Simulation summary

Q: What does TASK give for a Si vacancy near the interface of SiO2 on the polar faces of 4H-SiC (3.2 Å into the 4H-SiC from interface 1, the Si face, (0001), of 4H-SiC against SiO2, at a site bonded to 4 C) (remark: one site in one model; a metastable level in HSE06; the defect moves or rebonds away from this site; the same calculation in HSE06 missed its lab check)?
A: The thermodynamic charge-state transition energy (+1/0) measured from the valence band top of 4H-SiC is 1.90 eV and the thermodynamic charge-state transition energy (0/-1) measured from the valence band top of 4H-SiC is 0.41 eV.